First-principles data

crystal, space group, theory, net magnetic moment [μB/atom]
iron thallium telluride (Fe₃TlTe₃), P6₃/m, HSE, 1.11